{"compound": "orthorhombic TiV₂NbSe₈", "space_group": "Cmm2", "method": "LAK", "remark": "doubtful: it includes the strain energy of another functional's geometry", "E_f [eV/atom]": -0.69}